First-principles data

## aluminium nitride, Sr on the Al site, charge +2, spin 3/2, about Cs symmetry, nucleus: N with 4 Al at 1.87 to 1.89 Å, 2.78 Å from the atom with the most spin
DD-PBE0 on HSE06 geometries results
remark: the ground state is unsure
isotropic ¹⁴N hyperfine coupling a: 1.32 MHz
axial ¹⁴N hyperfine coupling b (A∥ = a + 2b): 1.37 MHz
quadrupole coupling eQVzz/h of ¹⁴N: 0.27 MHz
net spin on the atom (in its Voronoi cell): 0.072 electrons

## the reaction CHC* → C2* + H* on Ru(0001) precovered with 11.8 F per nm², 1.02 nm² cell
RPBE//rev-vdW-DF2 results
remark: the layer rearranges into a higher form than its reference, and a lower one may exist
reverse activation barrier from the separately adsorbed products: 0.69 eV

## pristine Ta(110), Cl atom (bonded to 3 Ta of the surface; one of 5 alike) of reacted Si2Cl6 (split into ClSi (on Ta), 5 × Cl (on Ta) and Si (on Ta)), 0.81 nm⁻² coverage
r²SCAN+rVV10 results
remark: other products may be lower
shortest bond length Cl-Ta (to the surface): 2.52 Å
longest bond length Cl-Ta (to the surface): 2.68 Å
height above the adsorbate-free surface's top heavy atom: 1.9 Å

## fluorinated (111) surface of bixbyite Y2O3 with 3.1 bridging F atoms per nm², following adsorption of 2.1 HF per nm², removal of one surface atom as YF3(g), surface unit cell of 1.94 nm²
HSE06//r²SCAN+rVV10 results
remark: not checked against measurements; an upper bound
removal energy (at the easiest site found, with any ligands taken from the surface): 6.87 eV

## titanium grain-boundary diffusion along the CSL Σ5 (310)[001] symmetric tilt boundary in face-centred cubic iridium
RPBE results
remark: the same calculation in r2SCAN missed its lab check
energy of the substitutional Ti above the most stable state of Ti there: 0.00 eV
energy of the pair of substitutional Ti and a vacancy on Ir sites above the most stable state of Ti there: 1.26 eV
energy of the Ti interstitial or interstitialcy above the most stable state of Ti there: 1.35 eV

## near-interface Ge vacancy in SiO2/Si0.5Ge0.5(001) (Si0.5Ge0.5 pseudomorphic to Si), 9.1 Å from interface 2 on the Si0.5Ge0.5 side, at a site with 2 Ge and 2 Si nearest neighbours
HSE06 results
remark: one site in one model; one charge is only metastable; a nearby site is lower; a lower state of another sort isn't counted; not converged with the cell's size; this method missed its lab check; includes rebonding
vertical level above valence band of Si0.5Ge0.5 (charge -2 to -3): 1.31 eV
relaxation energy after the vertical transition (charge -2 to -3): 0.30 eV
vertical level above valence band of Si0.5Ge0.5 (charge -3 to -2): 0.88 eV
relaxation energy after the vertical transition (charge -3 to -2): 0.12 eV
mass-weighted displacement ΔQ between the charge states (-2/-3): 8.7 amu^½ Å

## adsorbed SiH3N(CH3)2 → adsorbed SiH2N(CH3)2 + adsorbed H on Ni/Si-terminated NiSi(111) bearing 1.9 Me-amd ligands per nm², 1.54 nm² cell, Me-amd: N,N'-dimethylacetamidinate
harmonic transition-state theory on r²SCAN+rVV10//rev-vdW-DF2 results
remark: the same calculation in rev-vdW-DF2 missed its lab check on clean surfaces' barriers; the layer rearranges into a higher form than its reference, and a lower one may exist; an adsorbed state may be short-lived; the search may have missed a lower arrangement of the layer; may be too fast, as any rise to the separated fragments isn't counted
log10 of the forward rate constant in s⁻¹ (200 °C): 9.6
log10 of the forward rate constant in s⁻¹ (300 °C): 10.2
log10 of the forward rate constant in s⁻¹ (400 °C): 10.7

## amorphous GaZnO_x (Ga/Zn = 2/1), O atom (bonded to 3 Ga at 1.85 to 1.89 Å), defect-free, melt-quenched sample 6
r²SCAN with semicore states results
remark: such values missed their lab check; a learned potential made the glass
quadrupole coupling C_Q of ¹⁷O: 5.88 MHz